## ZrF4 (β polymorph), (100) surface, ligand transfer F* + HBr → Br* + HF, which hands Br to a top Zr atom (originally bonded to 6 F), surface unit cell of 1.54 nm²
r2SCAN+rVV10 results
Br-Zr separation at the saddle point (bond formed in the reaction): 2.83 Å
H-F separation at the saddle point (bond formed in the reaction): 1.33 Å
r(H-Br) at the TS, bond broken: 1.57 Å
r(F-Zr) at the TS, bond broken: 2.05 Å
lower bound on the imaginary frequency of the transition state: 380 cm⁻¹